compound; symmetry; case; expt.; functional; conduction band minimum below the vacuum level [eV]
(11-20) AlGa3N2P2 surface; R3m; film thickness 7.0 Å; -; HSE06; 4.0
CdCl2-type cobalt chloride; -; 2D sheet, 1 ML; -; r²SCAN+rVV10; 5.4
MgNaO2Rb; -; (001) slab, ~9 Å thick, indexed on the ordered crystal's axes, outermost Rb replaced by Cs; -; HSE06; 1.2
(010) BaCl4Pd surface; Pbcn; film thickness 18.6 Å; -; r2SCAN; 4.2
(010) Cd4HgSeTe4 surface; Cm; film thickness 4.5 Å; -; HSE06; 3.3
(11-20) Bi2Cs5Cu surface; R-3m; film thickness 16.1 Å; -; r²SCAN+rVV10; 1.8
(111) fluorite ceria surface; -; film thickness 9.3 Å; CeO2 (Fm-3m): electron affinity 4 eV (from conduction band minimum versus vacuum); PBEsol; 4.4
(001) Cl3K2Tl surface; Immm; film thickness 20.0 Å; -; rVV10+SOC; 1.8